Computed values

We ran DFT-HSE06 on tetragonal Mn1 Nb8 (100) [No. 139] (film thickness 4.8 Å) (remark: doubtful: it includes the strain energy of another functional's geometry) and found that its surface energy σ is 2.5 J m-2.

When the (11-20) surface of InAl3P2As2 [R3m] (8.0 Å film) is calculated with DFT-r2SCAN, the surface energy σ is 0.8 J m-2.

When the (11-20) surface of Zr3TaC2N2 [R-3m] (8.0 Å film) is calculated with PET-OMAD-S (machine-learned potential), the surface energy σ is 3.2 J m-2.

When hexagonal Ir1 Ni5 (10-10) [No. 189] (film thickness 11.3 Å) is calculated with HSE03 (remark: doubtful: it includes the strain energy of another functional's geometry), the surface energy σ is 1.5 J m-2.